Mg$_{2}$PbGeP$_{4}$ in I$\bar{4}$ was studied in GGA-PBEsol, where its volume equals 24.0 Å³/atom.

ordered ScSe$_{0.5}$S$_{0.5}$ in R$\bar{3}$m was studied in HSE, where its volume equals 18.8 Å³/atom.